First-principles data

[DFT (r2SCAN)] Sc2NiAuC in P4/mmm, 197Au Mössbauer spectrum: nuclear quadrupole splitting of Au = -0.80 mm/s, Vzz at the Au nucleus = -7.54 ×10²¹ V/m², ηQ(Au) = 0.00